Calculated properties

Crystal  System  Theory  Remark  Result
H-covered Si(001)-2×1  reaction BCl3(g) + H* → BCl2* + HCl(g) (exchange with a surface group; the two bonds swap partners) at a surface Si atom, 2.36 nm² cell  transition-state theory on ωB97M-V//r2SCAN+rVV10  not checked against measurements  log10 of the number of barrier crossings per second per free site from the gas at 1 Torr, 400 °C -8.6; log10 of the number of barrier crossings per second per free site from the gas at 1 Torr, 600 °C -6.1; log10 of the number of barrier crossings per second per free site from the gas at 1 Torr, 800 °C -4.4; log10 of the number of barrier crossings per second per free site from the gas at 1 Torr, 1000 °C -3.2; log k (base 10, s⁻¹) referenced to the adsorbed state, T = 400 °C -0.3; log k (base 10, s⁻¹) referenced to the adsorbed state, T = 600 °C 2.6
α-cristobalite SiO2(101) with 4.9 Si-CH3 per nm²  etch step (*O)3Si(CH3) + HCl(g) → (*O)3SiCl + CH4(g) (HCl replacing CH3), 1.63 nm² cell  transition-state theory on RPBE//r2SCAN+rVV10  r2SCAN+rVV10 missed its lab check on barriers  decadic logarithm of the barrier-crossing frequency per vacant site in s⁻¹ from the gas at 1 Torr and 25 °C -34.9; decadic logarithm of the barrier-crossing frequency per vacant site in s⁻¹ from the gas at 1 Torr and 250 °C -18.8; decadic logarithm of the barrier-crossing frequency per vacant site in s⁻¹ from the gas at 1 Torr and 600 °C -10.1